Calculated properties

* ZrHfO4 (#7), cobalt-on-hafnium substitution, polar orthorhombic phase, Hf/Zr in alternating (001) planes, q = -3, S = 1, approx. C1 symmetry: HSE06 total spin population on the Co atoms 2.04 electrons, total spin population on the Hf atoms -0.01 electrons, total spin population on the O atoms 0.04 electrons, total spin population on the Zr atoms -0.07 electrons
* rutile TiO2 (P42/mnm), Co on Ti's site, charge +1, spin 1, about C1 symmetry: DD-PBE0 on HSE06 geometries (remark: this charge is never the stable one) total spin population on the Co atoms 0.55 electrons, total spin population on the O atoms 1.52 electrons, total spin population on the Ti atoms -0.07 electrons